We ran r²SCAN on cubic Zr4Pd2N (space group Fd-3m, no. 227) and found that its critical temperature for superconductivity with Coulomb parameter μ* = 0.10 is 1.9 K and its critical temperature for superconductivity with Coulomb parameter μ* = 0.16 is 0.67 K.

When tetragonal Mg2Ga5 (space group I4/mmm, no. 139) is calculated with r²SCAN, the critical temperature for superconductivity with Coulomb parameter μ* = 0.10 is 0.39 K and the critical temperature for superconductivity with Coulomb parameter μ* = 0.16 is 0.00 K.

When trigonal BaLa2Te3 (space group P-3m1, no. 164) is calculated with r²SCAN, the critical temperature for superconductivity with Coulomb parameter μ* = 0.10 is 0.00 K and the critical temperature for superconductivity with Coulomb parameter μ* = 0.16 is 0.00 K.

We ran PBEsol + SOC on fluorite-type AuIn2 and found that its critical temperature for superconductivity with Coulomb parameter μ* = 0.10 is 0.29 K and its critical temperature for superconductivity with Coulomb parameter μ* = 0.16 is 0.00 K.

We ran r²SCAN on tetragonal LaRhSi3 (space group I4mm, no. 107) and found that its critical temperature for superconductivity with Coulomb parameter μ* = 0.10 is 3.6 K and its critical temperature for superconductivity with Coulomb parameter μ* = 0.16 is 1.2 K.

We ran r²SCAN on skutterudite YRu4P12 and found that its critical temperature for superconductivity with Coulomb parameter μ* = 0.10 is 7.1 K and its critical temperature for superconductivity with Coulomb parameter μ* = 0.16 is 3.3 K.

We ran r²SCAN on LaCo2B2 (space group I4/mmm) and found that its critical temperature for superconductivity with Coulomb parameter μ* = 0.10 is 0.32 K and its critical temperature for superconductivity with Coulomb parameter μ* = 0.16 is 0.00 K.

We ran PBEsol + SOC on hexagonal YPtAs (space group P63/mmc, no. 194) and found that its critical temperature for superconductivity with Coulomb parameter μ* = 0.10 is 0.17 K and its critical temperature for superconductivity with Coulomb parameter μ* = 0.16 is 0.00 K.

We ran r²SCAN on shandite-type Ni3Sn2S2 and found that its critical temperature for superconductivity with Coulomb parameter μ* = 0.10 is 0.44 K and its critical temperature for superconductivity with Coulomb parameter μ* = 0.16 is 0.00 K.

When hcp Al is calculated with r²SCAN, the critical temperature for superconductivity with Coulomb parameter μ* = 0.10 is 1.7 K and the critical temperature for superconductivity with Coulomb parameter μ* = 0.16 is 0.31 K.

We ran PBEsol + SOC on tetragonal Sr2IrPt3Al4 (space group P-4m2, no. 115) and found that its critical temperature for superconductivity with Coulomb parameter μ* = 0.10 is 0.16 K and its critical temperature for superconductivity with Coulomb parameter μ* = 0.16 is 0.00 K.

We ran PBEsol + SOC on Hf (space group P63/mmc) and found that its critical temperature for superconductivity with Coulomb parameter μ* = 0.10 is 6.5 K and its critical temperature for superconductivity with Coulomb parameter μ* = 0.16 is 4.1 K.

When β-WB (space group Cmcm, no. 63) is calculated with r²SCAN, the critical temperature for superconductivity with Coulomb parameter μ* = 0.10 is 7.8 K and the critical temperature for superconductivity with Coulomb parameter μ* = 0.16 is 3.9 K.

When rhombohedral La8AsSe3S4 (space group R-3m, no. 166) is calculated with r²SCAN, the critical temperature for superconductivity with Coulomb parameter μ* = 0.10 is 0.14 K and the critical temperature for superconductivity with Coulomb parameter μ* = 0.16 is 0.00 K.

When Y2MgGe2 (space group P4/mbm) is calculated with r²SCAN, the critical temperature for superconductivity with Coulomb parameter μ* = 0.10 is 0.00 K and the critical temperature for superconductivity with Coulomb parameter μ* = 0.16 is 0.00 K.

We ran r²SCAN on rhombohedral Ni3Sn4 (space group R-3m, no. 166) and found that its critical temperature for superconductivity with Coulomb parameter μ* = 0.10 is 0.00 K and its critical temperature for superconductivity with Coulomb parameter μ* = 0.16 is 0.00 K.